Simulation summary

amorphous InGaZnO4, O atom (bonded to 2 In, 1 Ga and 1 Zn; to 2 In and 1 Ga without the defect; 2.85 Å from the defect) at interstitial H (charge -1; as a hydroxyl; nearest metals In at 2.4 Å, Zn at 2.5 Å, Ga at 2.6 Å, Zn at 2.9 Å and In at 3.0 Å) | r²SCAN (remark: such values missed their lab check; a learned potential made the glass; the structure isn't a minimum in HSE06; it may ionize in a larger cell; metals trap two of the electrons, and in HSE06 such forms are almost never as stable as charge +1) | quadrupole coupling C_Q of ¹⁷O 3.95 MHz | field-gradient asymmetry η 0.23